Calculated properties

## S₄TeZr, Sb-for-S substitution (SbS) (next to 2 Te and 1 Zr) in a sheet, site fraction 1/48
DFT-HSE06 results
remark: doubtful: the cells may differ in a second way, such as a distortion that only some of them made, so their differences needn't come from the stated change
electron affinity: 5.9 eV

## Ba₅SSe₄(100) slab in Immm, 6.9 Å thick film
PBEsol+D3(BJ) results
electron affinity: 2.5 eV

## chalcopyrite-ordered As₂GaIn(110) slab, 10.4 Å thick film
DFT-r2SCAN results
electron affinity: 4.0 eV

## BaBeHP(112̄0) slab in P3m1, 6.0 Å thick film
rVV10+SOC results
electron affinity: 2.7 eV

## AuBiO₂, slab cut parallel to the (001) plane, ~12 Å thick, indexed on the ordered crystal's axes, outermost Bi replaced by As
DFT-PBEsol results
electron affinity: 4.4 eV

## zircon-type holmium orthovanadate(100) slab, 7.1 Å thick film
DFT-PBEsol results
electron affinity: 5.7 eV

## Hg₃Te₅Zn₂(100) slab in I4̄m2, 4.5 Å thick film
DFT-PBEsol results
electron affinity: 3.5 eV

## As₄GaIn₃(112̄0) slab in P3m1, 10.5 Å thick film
rev-vdW-DF2 results
electron affinity: 4.3 eV

## Ga₂In₃PSb₄(112̄0) slab in R3m, 8.8 Å thick film
mBEEF results
electron affinity: 4.1 eV

## K2NaNbSe4 in I-42m, (100) surface, 12.0 Å film
DFT-HSE06 results
electron affinity: 3.7 eV

## Cd3Se2Te in Imm2, (010) surface, 13.2 Å film
HISS results
electron affinity: 4.1 eV

## zincblende beryllium polonide(110) slab, 8.2 Å thick film
HISS+SOC results
electron affinity: 3.0 eV

## SrV3O8 in C2/m, (110) surface, 14.0 Å film
DFT (LDA) results
electron affinity: 4.7 eV

## AsCuGa₂Te₂(100) slab in I4̄m2, 4.2 Å thick film
HSE12s results
electron affinity: 3.6 eV

## AuSbSrTe₃(010) slab in P2₁/m, 4.4 Å thick film
mTASK results
electron affinity: 3.6 eV

## Cd2Hg3S2Te3 in R3m, (11-20) surface, 4.4 Å film
DFT-PBEsol results
electron affinity: 3.8 eV

## Ta2S3 in P21/m, (110) surface, 8.6 Å film
r2SCAN+SOC results
electron affinity: 3.1 eV

## Ga₂SSe in R3m, isolated sheet, 3-layer slab
r2SCAN+D3(BJ) results
remark: doubtful
electron affinity: 4.2 eV

## Ba2TiS3Se in Immm, (010) surface, 12.2 Å film
SG4 results
electron affinity: 4.1 eV

## BrHORb₂(010) slab in P2₁/m, 4.4 Å thick film
DFT-HSE06 results
electron affinity: 1.3 eV

## KCuO2, (100) film, about 9 Å thick, with Rb for the outermost K
DFT-HSE06 results
electron affinity: 2.1 eV

## Al₄As₃InSb₂(100) slab in Imm2, 8.4 Å thick film
DFT-HSE06 results
electron affinity: 3.9 eV

## Sn₂O₃ (tin sesquioxide), isolated sheet
MS-PBEl results
electron affinity: 3.2 eV

## GeSe₄Sn in C2/c, isolated sheet, 2-layer slab
DFT-r2SCAN results
electron affinity: 5.5 eV